r2SCAN run on hexagonal PdPtZn3Sn2 in P63/mmc finished: interband contribution to ε2 at 0.5 eV = 69, interband contribution to ε2 at 0.75 eV = 36, interband contribution to ε2 at 1 eV = 21, interband contribution to ε2 at 1.25 eV = 21, interband contribution to ε2 at 1.5 eV = 25, interband contribution to ε2 at 2 eV = 18
r2SCAN run on tetragonal BaRh2Ge2 in I4/mmm finished: K0 = 71 GPa
r2SCAN run on orthorhombic DyPtSi in Pnma finished: formation energy = -1.30 eV per atom
r2SCAN run on LaMnFeSi2 in I-4m2 finished: electric field gradient (EFG) Vzz at lanthanum nuclei = -2.70 ×10²¹ V/m², EFG asymmetry parameter η at the La site = 0.68, abs(CQ) for La = 13.4 MHz, highest ν_NQR(La) = 2.74 MHz, electric field gradient (EFG) Vzz at manganese nuclei = 0.79 ×10²¹ V/m², EFG asymmetry parameter η at the Mn site = 0.77
r2SCAN run on monoclinic SrPd(SeO3)2 in C2/c finished: elastic stiffness C46 = 11.8 GPa
r2SCAN+rVV10 run on C12H10N2O3 in P-1 finished: C 2p electron count per atom (filled states) = 2.8, occupied C 2p band center relative to the valence band maximum = -4.76 eV, H 1s electron count per atom (filled states) = 0.7, occupied H 1s band center relative to the valence band maximum = -5.77 eV, O 2p electron count per atom (filled states) = 4.4, occupied O 2p band center relative to the valence band maximum = -3.52 eV
r2SCAN+rVV10 shifted to the HSE06 gap run on monoclinic C8H4F4N2O4 in C2/c finished: photon energy at which the direct absorption coefficient reaches 1 μm⁻¹ = 4.02 eV, calculated blueshift of the absorption onset from the bandgap = 0.08 eV, photon energy at which the direct absorption coefficient reaches 10 μm⁻¹ = 5.05 eV, α at 589 nm (direct transitions only) = 0.00 per μm, ideal solar cell efficiency for a 0.5 μm thick absorber with direct absorption only = 0.0 %
r2SCAN run on orthorhombic SrC8 in Fddd finished: unscreened intraband plasma energy = 4.91 eV, lowest principal unscreened plasma frequency = 1.72 eV, lowest volume plasmon energy Ep = 3.46 eV, width of the transparent region above the plasmon frequency = 0.44 eV, −ε′/ε″ (633 nm) = 2.1, solar absorptance αs (opaque) = 35 %
r2SCAN + spin-orbit coupling run on trigonal Ba5Ga6H2 in P-3c1 finished: valence-band spin-splitting energy = 0.00 meV, valence-band linear Rashba/Dresselhaus spin-splitting coefficient = 0.00 eV Å, CB spin splitting = 0.00 meV, conduction-band spin-splitting constant α = 0.00 eV Å
r2SCAN run on trigonal TiPd7Cu4 in P-3m1 finished: unscreened intraband plasma energy = 3.57 eV, lowest principal unscreened plasma frequency = 3.12 eV, −ε′/ε″ (633 nm) = 0.38, solar absorptance αs (opaque) = 34 %, fraction of daylight transmitted by a 10-nm-thick film = 20 %, spectral width of the hyperbolic regime = 0.00 eV
r2SCAN run on CrTi2Te4 in C2/m finished: elastic stiffness C44 = 38.0 GPa, elastic stiffness C55 = 32.8 GPa, elastic stiffness C66 = 28.0 GPa, elastic stiffness C15 = -5.4 GPa, elastic stiffness C25 = 3.5 GPa, elastic stiffness C35 = 3.2 GPa
r2SCAN+rVV10 run on orthorhombic Cd2SnAs4 in Pnma finished: electron density-of-states effective mass = 0.32 m₀, CB effective density of states at 300 K = 4.5e+18 cm⁻³, gap to the next-higher conduction band = 0.31 eV, hole effective mass = 0.38 m₀, hole DOS effective mass = 1.1 m₀, effective density of states in the valence band at 300 K = 3.1e+19 cm⁻³